Task: estimate the HSE06 result for Au on Si's site next to interstitial O in diamond cubic Si (Fd-3m) (net spin 1 μB at charge 0 and 0 μB at charge -1) (remark: such energies were too low in their lab check).
Answer: vertical photoluminescence energy for electron capture at charge 0 0.30 eV, vertical photoionization energy for electron emission from charge state -1 0.56 eV, vertical emission energy for radiative hole capture at charge state -1 0.58 eV and vertical photoionization energy for hole emission from charge state 0 0.84 eV

Q: What does RPBE//rev-vdW-DF2 give for the reaction cyclo[CH2CH2CH2CH2CHCH]* → cyclo[CH2CH2CH2CHCHCH]* + H* on Mo/Si-terminated tetragonal MoSi2(110)?
A: The energy barrier for the surface reaction from the adsorbed initial state is 0.96 eV and the transition-state level on the energy profile, with the gas-phase reactant as zero is 0.97 eV.

Task: estimate the PBEsol on rescaled r²SCAN geometries result for decohesion at a (10-10) layer of interstitial oxygen atoms in tantalum mononitride (P-6m2, No. 187) (WC structure type, 2.95 O/nm² = 1 per 4 primitive 2D cells, no net cell charge, interplanar spacing at the cut 1.70 Å, terminations N and Ta on the two faces) (remark: not checked against measurements; may be of another magnetic state; the clean faces are a reconstruction, which may need heat to form).
Answer: change in relaxed work of separation per O atom (bulk-to-surface segregation energy, negative if embrittling) -2.20 eV, relative change in relaxed W_sep vs. the pure crystal -24.9 % and Griffith work of fracture after relaxation (both fracture surfaces together) 3.15 J/m2

Q: What does LAK ΔSCF on r²SCAN geometries give for an O atom (neighbours Ga at 1.82 Å (which has 4 O), Zn at 1.95 Å (5 O), Zn at 2.06 Å (4 O), In at 2.14 Å (6 O)) in amorphous In-Ga-Zn oxide (In:Ga:Zn = 2:1:3) (defect-free, quenched sample 5) (remark: not checked against measurements; a learned potential made the glass)?
A: The O 1s XPS binding energy shift vs. the mean over O atoms in the defect-free film is 0.26 eV.

Q: What does r2SCAN give for substitutional Al on an Mo site at the coincidence interface between tetragonal MoSi2(110) and Ru(0001) (most open Mo lattice site, one substitutional solute per 1.24 nm² of interface, 7:19 surface-cell coincidence, 4.2° rotation between lattices, Ru strain 1.6% / 1.3%) (remark: not checked against measurements; an idealized interface, with no sites tried inside the Ru; a lower structure may exist; a lower, rearranged form isn't counted)?
A: The E_seg relative to a substitutional site in bulk MoSi2 (negative if bound) is -2.36 eV.

Task: estimate the r²SCAN-D4/SMD//B3LYP-D4 result for the Ge-H bond cleavage of cluster Ge(SiH3)3-H (SiGe model) by OH⁻(aq) with N(CH3)4⁺(aq) (3 additional explicit water molecules, 1 M preassociated etchant, direct pathway without adduct formation) (remark: this method missed its lab check).
Answer: reactant-complex free energy at 25 °C, referenced to the free reactants 32.0 kJ/mol, free energy at 25 °C of the bond-cleaved intermediate with a new group on the centre, relative to the isolated reactants 109.5 kJ/mol and G_rel of the product complex (25 °C, reference: infinitely separated reactants) 17.6 kJ/mol

Task: estimate the r2SCAN result for beryllium interstitial in amorphous MoN (optimized from starting points in the largest free-volume pockets, avg. over sites) (remark: not checked against measurements; a learned potential made the glass; an estimate, as the glass settled further at some sites).
Answer: E_sol vs. bulk Be -0.66 eV

Task: estimate the r2SCAN result for AlAs (F-43m) with Te on 6.25% of the As sites (1.4×10²¹ cm⁻³) (periodic array of neutral dopants, at the undoped r2SCAN lattice) (remark: not checked against measurements).
Answer: spin-orbit correction to the Fermi energy measured from the conduction band minimum of the undoped host with rigid bands at the same electron density 0.000 eV

Q: What does r²SCAN molecular dynamics give for the recoil ejection of HfF5 from the surface of (001) face of monoclinic HfO2, reconstructed while bare and then modified by replacing O with 2 F at 8.5 per nm² (one trajectory at a recoil energy of 9.425 eV, collective outward-normal kick to HfF5 including bridging ligands, 1 Hf-O, 1 Hf-F and 5 F-Hf surface bonds, Hf 1.57 Å below the highest atom, 1.06 nm² cell, 0 K) (remark: may be off, as the trajectory didn't conserve energy well)?
A: The ΔPE at 23.04 fs is 1.75 eV, the ΔPE at 47.04 fs is 2.95 eV, the ΔPE at 77.04 fs is 4.29 eV, the ΔPE at 112.64 fs is 5.61 eV, the ΔPE at 169.64 fs is 5.85 eV and the ΔPE at 253.64 fs is 6.56 eV.

Q: What does r2SCAN give for Ag at the coincidence interface of Mo(110) with N-terminated wurtzite AlN(000-1) (one solute atom per 0.84 nm², matched at 6:5 surface cells, rotated by 19.5°, AlN strained by 1.4% and -0.6%) (remark: this method missed its lab check; an idealized interface, with no sites tried inside the AlN; includes a transfer of charge that parted faces wouldn't have)?
A: The change in Griffith work of interfacial separation per solute atom (Rice-Wang, negative if embrittling), solute on the AlN fracture surface is -0.77 eV and the areal change in work of separation caused by the solute (negative if embrittling), solute on the AlN fracture surface is -0.15 J/m2.

Task: estimate the r2SCAN result for an In atom (bonded to 6 O; 3.75 Å from the defect) at interstitial H (charge +1; as a hydroxyl; nearest metals In at 2.8 Å, Zn at 2.8 Å, In at 2.9 Å, Ga at 3.4 Å and In at 3.7 Å) in amorphous In-Ga-Zn oxide (In:Ga:Zn = 10:1:1) (remark: not checked against measurements; a learned potential made the glass; includes a lasting rearrangement of the glass; without the cell's charged background, about 0.2 eV higher per unit of positive charge; with the core hole its sign may differ).
Answer: initial-state indium 1s core-electron binding energy minus its mean value in the film without defects 0.06 eV and initial-state In 1s core-level binding energy shift relative to the same atom in the defect-free structure -0.10 eV

Task: estimate the LAK on r²SCAN geometries result for a Ga atom (bonded to 4 O at 1.83 to 1.90 Å) (the 3rd highest in coupling of 3 such) in a-GaZnO (Ga:Zn = 2:1) (quenched sample no. 6, free of defects) (remark: such values missed their lab check; a learned potential made the glass).
Answer: C_Q (e²qQ/h) of ⁷¹Ga -16.1 MHz